PET-MAD, by heating in classical dynamics run on Ni5Ge3 (space group C2/c), temperature: 1600 finished: temperature of its mean structure's first change of symmetry in dynamics under a universal potential = 150 K